First-principles data

[the study of a defect (r2SCAN+rVV10, against HSE06's band edges, with one trapped carrier's self-interaction removed)] orthorhombic ordered BeTe₀.₅Se₀.₅ [No. 33], As(Se) defect: energy of formation of the defect with the Fermi energy at the gap centre, in the growth limit that favours it = -0.22 eV
[DFT-LDA] orthorhombic Zr₄IrPt₃Au₄ [No. 38]: shear modulus G = 74 GPa, elastic modulus = 197 GPa
[HSE06 hybrid DFT] Sr2AlSbO6 [Fm-3m]: calculated energy band gap = 4.13 eV
[r2SCAN meta-GGA] cubic TiPd₁₂(111) slab [No. 204]: vacuum work function = 4.82 eV
[r2SCAN+rVV10] orthorhombic CdBe₃Te₄ [No. 31]: bulk modulus B_0 = 55 GPa
[r2SCAN meta-GGA] tetragonal PbSm₂ZrO₇ [No. 115]: V/N = 14.0 Å³/atom
[G₀W₀@r2SCAN] orthorhombic Ba₆Ga₂TeO₁₂ [No. 69]: calculated G0W0 band gap = 4.48 eV
[r2SCAN meta-GGA] triclinic Sc₂₃MoSe₂₄S₂₄ [No. 1]: crystal density = 4.08 g/cm³, formation energy with respect to competing phases = 91 meV atom⁻¹, cohesion energy = 4.83 eV atom⁻¹
[DFT (PBEsol)] HfGa [Cmcm]: bulk modulus B_0 = 134 GPa
[r2SCAN+rVV10] tetragonal Zr₃Si₃TeSe₂ [No. 129]: V/N = 19.8 Å³/atom
[r2SCAN meta-GGA] orthorhombic La₃SnC(010) slab [No. 62]: vacuum work function = 2.43 eV
[r2SCAN meta-GGA] rhombohedral Ir₂Te₃ [No. 167]: V/N = 23.3 Å³/atom
[r2SCAN meta-GGA] orthorhombic Sr₄Ti₄O₁₁(100) slab [No. 38]: surface energy γ = 1.13 J/m^2
[r2SCAN meta-GGA] tetragonal Ca₄MgSe₅ [No. 87]: heat of formation = -2.13 eV atom⁻¹
[DFT-LDA] cubic YScPd₂ [No. 225]: bulk modulus B_0 = 119 GPa
[r2SCAN meta-GGA] monoclinic Gd₁₂Ga₄O₂₃ [No. 6], V(Ga)⁰ defect: net moment change per monovacancy (ΔM_vac) = 1 μB
[r2SCAN+rVV10] tetragonal Ag₄Bi₄O₄S₅ [No. 139]: V/N = 18.1 Å³/atom
[r2SCAN+rVV10] monoclinic Bi₂₃MoSbAs₇Se₂₄ [No. 8]: heat of formation = -0.25 eV atom⁻¹
[r2SCAN meta-GGA] cubic CaLaPd₆B [No. 216]: crystal density = 9.19 g/cm³, formation energy with respect to competing phases = -12 meV atom⁻¹, cohesion energy = 4.84 eV atom⁻¹, D(E_F) = 0.44 per eV per atom
[HSE06 hybrid DFT] rhombohedral Li₆PbZnF₁₂ [No. 148]: calculated energy band gap = 4.42 eV
[RPBE] hexagonal Mg₂Cu [No. 180]: ΔE_H (RPBE) = -0.20 eV
[the study of a defect (r2SCAN, against HSE06's band edges)] rhombohedral Ca₄SnSe₂S₃ [No. 166], Hᵢ defect: energy of formation of the defect with the Fermi energy at the gap centre, in the growth limit that favours it = 1.71 eV
[r2SCAN+rVV10] orthorhombic CuAl₃PN₅(401) slab [No. 20] (remark: may be polar): surface energy γ = 2.69 J/m^2
[r2SCAN meta-GGA] Ti4AgGa7Al4 [P4/mmm]: V/N = 15.4 Å³/atom
[r2SCAN+U] monoclinic Sr₃Fe₂O₆ [No. 9]: maximum local magnetic moment = 3.84 μB, magnetization = 0.00 T, energy gain of the FM state over the most stable alternative spin configuration = -182 meV per magnetic atom
[r2SCAN+rVV10] orthorhombic Ba₂PdGeSi₂ [No. 25]: heat of formation = -0.67 eV atom⁻¹
[r2SCAN+rVV10] monoclinic Hg₂(S₂)(SO₄) [No. 11]: V/N = 15.9 Å³/atom
[band alignment in G0W0 (on r2SCAN's bands)] monoclinic Zn₃TeS₂(010) slab [No. 9]: E_vac − E_VBM at the G0W0 level = 6.71 eV, G0W0 electron affinity of the most stable surface = 3.76 eV
[r2SCAN meta-GGA] tetragonal Ca₃BN₃ [No. 123]: calculated energy band gap = 0.89 eV
[r2SCAN+rVV10] rhombohedral ZnMnTe₂(11-20) slab [No. 160]: surface energy γ = 0.47 J/m^2
[r2SCAN meta-GGA] tetragonal Mn₃Pd₅CuPb(001) slab [No. 123] (remark: on the Pd side of (001), with the saddle 0.39 eV below the gas): DFT-r2SCAN reaction barrier for H₂S dissociation starting from the free molecule and clean surface = 0.00 eV
[HSE06 hybrid DFT] tetragonal AgIn₃As₂Se₂ [No. 115]: calculated energy band gap = 0.49 eV